Computed values

According to B3LYP-D4/C-PCM with no outer waters, the aqueous species Hg(C3H4N2)(OH)(H2O)⁺ (T-shaped, singlet, ligand bound by 1 ring N, protonated at ring N; ligand, in any protonation state: imidazole) has a bond length from Hg to the ligand's ring N of 2.053 Å, a bond length from Hg to hydroxide of 1.997 Å and a bond length from Hg to water of 2.751 Å.